Calculated properties

| Crystal | Space group | System | Functional | Result |
|---|---|---|---|---|
| rhombohedral C1 Si6 | R3m | - | PBE | D(E) averaged from about 0.4 eV below to about 0.4 eV above EF 0.080 states/eV per atom |
| orthorhombic Nb1 Si8 W3 | Cmmm | +2% strain along the [010] axis, no transverse cell relaxation | PBEsol | D(E) averaged from about 0.4 eV below to about 0.4 eV above EF 0.245 states/eV per atom; energy relative to the unstrained structure 8.019 meV per atom; longitudinal stress in uniaxial tension (+) or compression (−) 9.388 GPa |
| orthorhombic Ir1 O4 W1 | Pmmm | - | PBE | D(E) averaged from about 0.4 eV below to about 0.4 eV above EF 0.476 states/eV per atom |
| orthorhombic Ge3 Ni8 Si1 | Pmm2 | +0.75% uniaxial deformation along [010] | r2SCAN | D(E) averaged from about 0.4 eV below to about 0.4 eV above EF 0.532 states/eV per atom; energy relative to the unstrained structure 0.510 meV per atom; longitudinal stress in uniaxial tension (+) or compression (−) 1.932 GPa |